First-principles data

Q: What does DFT (r2SCAN) give for neutral F at an interstitial site (F_i) in MgZn5O6 (Pm) (24-atom supercell)?
A: The maximum host-atom displacement Δr_max is 0.165 Å.